Calculated properties

Crystal & Space group & Case & Theory & Remark & Result \\
\hline
Cu2HgSiSeS2Te & Cm & +1% uniaxial strain along [001] & HSE & - & m$_{e}$* 0.17 m_e \\
Gd4BiSbS4 & P4/mmm & - & r²SCAN & - & net magnetization 2.8 μ_B/atom \\
intermetallic NbMn$_{8}$Co$_{3}$ & P3m1 & - & HSE12s & doubtful: the cell isn't fully relaxed & atomic volume 17 Å3/atom \\
gadolinium cobalt lead silicide (GdCoPbSi$_{2}$) & C2 & - & PET-OMat-S (machine-learned potential) & - & relative energy E$_{rel}$ (reference: I4mm ordering) -6.278 meV atom⁻¹ \\
aluminum indium arsenide (Al$_{2}$InAs$_{3}$) & Cmc2$_{1}$ & uniaxial strain ε = +1.5% along [001] & GGA-PBEsol & - & energy difference ΔE with respect to the unstrained lattice 1.972 meV atom⁻¹; uniaxial tensile stress (negative in compression) 1.789 GPa \\
intermetallic Ti$_{3}$MoZn$_{2}$ & Cmmm & - & DFT-LDA & - & mean density of states in a window of roughly ±0.2 eV centred on E$_{F}$ 0.950 states/eV per atom \\
intermetallic Ru$_{3}$Ga & Fm$\bar{3}$m & - & BEEF-vdW & - & mean density of states in a window of roughly ±0.2 eV centred on E$_{F}$ 0.988 states/eV per atom; ⟨v$_{F}$⟩ 2.230 10⁵ m/s; degree of spin polarisation around E$_{F}$ -8.53 %; maximum local spin moment 1.050 μ_B \\
intermetallic BaMn$_{2}$In$_{2}$ & I4/mmm & - & HSEsol & - & mean density of states in a window of roughly ±0.2 eV centred on E$_{F}$ 0.573 states/eV per atom; maximum local spin moment 4.544 μ_B \\